Mg3SSeTe (space group Imm2, #44) was studied in PET-OMat-S (machine-learned potential), where its formation energy from the elements equals -1.15 eV/atom.
AgCl6K2Lu (space group Fm-3m, #225) (P = 2 GPa) was studied in GGA-PBE, where its computed VBM–CBM gap equals 3.47 eV.
Within PET-OMat-S (machine-learned potential), AlMoN2 (space group P-3m1) (remark: without LO-TO splitting) is found to have a highest-frequency Γ mode without LO–TO splitting of 723 cm-1.
A sheet of GeSSe was studied in GGA-PBE, where its vacuum work function equals 5.61 eV.
B6Gd2Rh8Sr (space group Fmmm, #69) was studied in PBE+U, where its atomic volume equals 13.8 A^3/atom.
AlInN2 (space group R3m, #160) (P = 3 GPa) was studied in GGA-PBEsol, where its atomic volume equals 12.7 A^3/atom.
rock-salt MgSe (space group Fm-3m, #225) (+1.5% [110] uniaxial strain) was studied in GGA-PBE, where its computed smallest direct gap equals 2.247 eV. Experiment gives unstrained MgSe (zincblende, F-43m) a band gap of 4.0 eV.
C2MoZr (space group P4/mmm, #123) (biaxially strained by +1.5% in the (001) plane) was studied in MS2, where its near-Fermi-level density of states (DOS, window half-width ≈ 0.2 eV) equals 0.432 states/eV per atom and its mean Fermi velocity ⟨vF⟩ equals 6.235 10⁵ m/s.